Formula & Symmetry & Functional & Cell volume per atom [Å³ per atom] \\
\hline
HfTi$_{2}$Fe$_{3}$Al$_{6}$ & No. 44 & r2SCAN meta-GGA & 13.8 \\
ZnAlPS & No. 160 & r2SCAN meta-GGA & 20.0 \\